crystal & space group & system & theory & remark & result \\
\hline
amorphous GaZnO_x (Ga/Zn = 5/1) & - & O atom (bonded to 2 Ga and 1 Zn; 3.20 Å from the defect) (the lower in coupling of 2 such) at an O vacancy (charge 0; the missing O was bonded to 2 Ga and 1 Zn; nearest metals Zn at 1.6 Å, Ga at 1.7 Å, Ga at 1.7 Å, Ga at 3.2 Å and Ga at 3.7 Å) & LAK on r2SCAN geometries & such values missed their lab check; a learned potential made the glass & quadrupole coupling C_Q of ¹⁷O -5.59 MHz \\
gaseous BH(CO) & - & name: carbonylhydridoboron & binary-encounter-Bethe (BEB) theory on Hartree-Fock orbitals with an ωB97M-V threshold & this method missed its lab check & peak total electron-impact ionization cross section 5.01 Å² \\
α-cristobalite SiO2(101) with 4.9 single silanols per nm² & - & band of the bend of OH bonded to Si (mixed with the Si-O stretch of OH bonded to Si; motion of the slab's own bonds; the lower in wavenumber of 2 such; one mode per cell) at the reacting site after the step O-H* + Hf(MeCp)2Me(OMe) → O-Hf(MeCp)Me(OMe)* + MeCpH, 1.6 nm² cell & rev-vdW-DF2 & not checked against measurements; the product may have lower forms & infrared intensity (per cell, field normal to the surface) 5.6 km/mol \\
zinc-blende SiGe & F-43m & Pd on Si's site, an ordered alloy, charge -1, spin 1/2, about C1 symmetry, nucleus: Si with 4 Ge at 2.40 to 2.41 Å, 3.79 Å from the atom with the most spin & DD-PBE0 on HSE06 geometries & not the lowest state that a search found; the ground state is unsure; sensitive to the k-mesh; rough, as it's sensitive to the k-mesh; the isotropic part lacks core polarization & isotropic ²⁹Si hyperfine coupling a -33.0 MHz; axial ²⁹Si hyperfine coupling b (A∥ = a + 2b) -4.05 MHz \\
ordered Hf0.5Zr0.5O2 & Pc, #7 & Ta-H pair (Ta_Hf–H_i), net magnetization 1 μB (q = -1), 0 μB (q = -2), metastable geometry for q = -2 & HISS & a lower electronic state was found; such values missed their lab check & vertical photoionization energy (electron release from charge -2) 1.85 eV \\
CCHCH2CHCCHCH2CO* + O* -> CCHCH2CHCCHCHCO* + OH* on Pt (111) & - & - & optB88-vdW//rev-vdW-DF2 & not checked against measurements & reaction energy (each species adsorbed separately) -0.10 eV \\
polar orthorhombic (Pca21) Hf0.25Zr0.75O2 with Ba on 3.12% of the cation sites and compensating vacancies on 1.56% of the O sites & - & stress-free, one quasi-random Zr24Hf7BaO63 cell & HSE06 & not checked against measurements & calculated band gap (counting any defect levels) 5.34 eV \\
an extra S atom in amorphous Ti35Si22N43 & - & in one cell, at the most stable site, with nearby atoms Ti 2.43, Ti 2.55, Ti 2.58, Ti 2.61 Å away, without zero-point energy & PBEsol on rescaled r2SCAN geometries & not checked against measurements; a site's energy may be too low, if the glass itself settled; a learned potential made the glass & solution energy at the most stable site (per atom, from triplet S2 gas) -3.24 eV \\
fluorinated α-Al2O3(0001), with 10.2 F per nm² & - & ligand transfer F* + Ga(CH3)3 → CH3* + GaF(CH3)2, which hands CH3 to a top Al atom (originally bonded to 2 O and 2 F), 1.37 nm² cell & ωB97M-V//r2SCAN+rVV10 & not checked against measurements; the starting site has a lower form & reaction energy (from the separated reactants to the separated products) 0.31 eV \\
splitting of surface-bound CH2CHCH2 into surface-bound CH2CHCH and H on the Al/Rh-terminated (110) face of RhAl already carrying 5.9 AlCl adsorbates per square nanometer & - & 1.01 nm² of surface per periodic cell & optB88-vdW//rev-vdW-DF2 & the same calculation in rev-vdW-DF2 missed its lab check on clean surfaces' barriers; an adsorbed state may be short-lived; a lower path, on which other bonds change too, may exist; only an estimate, as no saddle converged & activation barrier from the adsorbed reactant 1.64 eV; reverse activation barrier from the separately adsorbed products 0.47 eV \\
the reaction MoF5* + H* → MoF4* + HF* on Si-terminated Mo5Si3(110) & - & - & rev-vdW-DF2 & a much lower path may exist & Mo-F distance in the transition state (breaking bond) 2.10 Å; F-H distance in the transition state (forming bond) 1.25 Å; magnitude of the transition state's imaginary frequency (rigid slab) 1057 cm-1; net Bader charge on the adsorbate in the transition state -1.29 e; zero-point correction to the forward barrier -0.09 eV \\
wurtzite ZnO with Cd on 8.33% of the cation sites & - & (0001) film at +2% biaxial strain, one quasi-random Zn44Cd4O48 cell, uniform polarization reversal through the layered hexagonal structure & r2SCAN+rVV10 & - & volume per cation site (at the transition state) 22.54 Å³; c/a ratio (at the transition state) 1.420; calculated band gap (at the transition state) 1.27 eV \\
amorphous In-Zn oxide (In:Zn = 2:1) & - & In atom (with a share of the trapped electrons; neighbours O at 2.08, 2.41, 2.41 and 2.45 Å; nearest metal In at 3.04 Å; 1.54 Å from the defect) at an O vacancy with one H 2.7 Å away (charge -1; as H on metal; the missing O was bonded to 3 In and 1 Zn; the metals nearest to the vacant site are In at 1.5 Å, In at 2.1 Å, Zn at 2.2 Å, In at 2.4 Å and In at 3.7 Å) & LAK ΔSCF on r2SCAN geometries & not checked against measurements; a learned potential made the glass; it may ionize in a larger cell; metals trap two of the electrons, and in HSE06 such forms are almost never as stable as charge +1; without the cell's charged background, about 0.2 eV higher per unit of positive charge & core-level In 3d binding-energy shift (relative to its element's mean in the defect-free film) -0.40 eV \\
Co substituting for Ru at the coincidence interface of RuAl(110) with Si-terminated 3C-SiC(111) & - & solute coverage 1 atom per 1.64 nm², 13:20 coincidence cell, 16.1° rotation, SiC strained 0.8% and -1.3% & PBEsol & the same calculation in r2SCAN missed its lab check; an idealized interface, with no sites tried inside the SiC & Rice-Wang change in the work of separation per solute atom (negative if embrittling) (solute on the RuAl fracture surface) 0.07 eV \\
ordered Mg0.125Zn0.875Se & F-43m, #216 & substitutional Sc on the Zn site, ordered alloy, Wyckoff position 4b, coordinated by 4 Se at an average distance of 2.47 Å & r2SCAN with HSE06 band edges + a polaron self-interaction correction & such peaks were too low in GaN; this method missed its lab check on levels & emission peak if radiative (hole capture at charge 0) 2.02 eV \\
TS of the protolysis RhCl(CO)2(g) + CH3C(O)OH(g) → Rh(CH3C(O)O)(CO)2(g) + HCl(g) & - & on the singlet potential energy surface & ωB97X-D3(BJ) & - & magnitude of the imaginary frequency 139 cm-1; total Hirshfeld charge on the first reactant's atoms 0.17 e \\